Computed values

According to hybrid DFT (HSE06), Li₇Cu₂N₃ (space group #166) has a calculated band gap of 1.2 eV.
According to DFT (r2SCAN), a sheet of Mo2SSe3 (+0.8% biaxial strain in its plane) has a calculated band gap of 1.5 eV.
According to DFT (r2SCAN), LuScF6 (space group P-3m1) has a calculated band gap of 6.1 eV.
At the DFT (LDA) level, InAl₂Sb₃ (space group #119) (using the GaAl₂Sb₃ cell parameters) shows a calculated band gap of 0.9 eV.